r2SCAN predicts that an In atom (bonded to 6 O; 3.60 Å from the defect) at interstitial H (charge -1; as H on metal; nearest metals Ga at 1.6 Å, Zn at 1.8 Å, Ga at 3.0 Å, Zn at 3.2 Å and Ga at 3.3 Å) in low-density amorphous InGaZnO4 (5.24 g/cm³) (remark: such values missed their lab check, which had only other elements; a learned potential made the glass; usually not the lowest form at this charge; the sign means little, as η is near 1) has a quadrupole coupling constant C_Q of ¹¹⁵In of -144 MHz and an asymmetry parameter of the nuclear quadrupole interaction of 0.99.